r2SCAN+rVV10 shifted to the HSE06 gap run on C16H10Br2O3 (P-1) finished: refractive index at long wavelengths = 1.86, electronic permittivity = 3.47, refractive index at 589 nm = 1.96, birefringence at long wavelengths = 0.378, birefringence at 589 nm = 0.505, Abbe number = 10
r2SCAN+rVV10 shifted to the HSE06 gap run on NpNaFr₂Cl₆ (Fm3̄m) finished: refractive index at long wavelengths = 1.68, electronic permittivity = 2.82, refractive index at 589 nm = 1.70, Abbe number = 45, onset of direct absorption at 1 per μm = 4.75 eV, calculated onset above band gap = 1.00 eV
r2SCAN+rVV10 shifted to the HSE06 gap run on C24H34O14 (P-1) finished: refractive index at long wavelengths = 1.63, electronic permittivity = 2.65, refractive index at 589 nm = 1.65, birefringence at long wavelengths = 0.179, birefringence at 589 nm = 0.199, Abbe number = 36
r2SCAN shifted to the HSE06 gap run on Cu₂HoGdO₄ (P3̄m1) finished: refractive index at long wavelengths = 2.08, electronic permittivity = 4.33, refractive index at 589 nm = 2.17, birefringence at long wavelengths = 0.141, birefringence at 589 nm = 0.181, Abbe number = 16
r2SCAN shifted to the HSE06 gap run on MgNaKH₄ (Cmcm) finished: refractive index at long wavelengths = 1.72, electronic permittivity = 2.95, refractive index at 589 nm = 1.76, birefringence at long wavelengths = 0.002, birefringence at 589 nm = 0.004, Abbe number = 21
r2SCAN shifted to the HSE06 gap+SOC run on Bi₂ScRb₃ (Ibam) finished: refractive index at long wavelengths = 2.68, electronic permittivity = 7.17, refractive index at 589 nm = 2.88, birefringence at long wavelengths = 0.247, birefringence at 589 nm = 0.359, onset of direct absorption at 1 per μm = 1.29 eV
r2SCAN shifted to the HSE06 gap run on BaYAuS3 (Cmcm) finished: refractive index at long wavelengths = 2.52, electronic permittivity = 6.38, refractive index at 589 nm = 2.70, birefringence at long wavelengths = 0.075, birefringence at 589 nm = 0.093, onset of direct absorption at 1 per μm = 2.79 eV
r2SCAN+rVV10 shifted to the HSE06 gap run on NpAgTlBr₆ (P3̄1c) finished: refractive index at long wavelengths = 2.03, electronic permittivity = 4.11, refractive index at 589 nm = 2.29, birefringence at long wavelengths = 0.007, birefringence at 589 nm = 0.035, onset of direct absorption at 1 per μm = 2.12 eV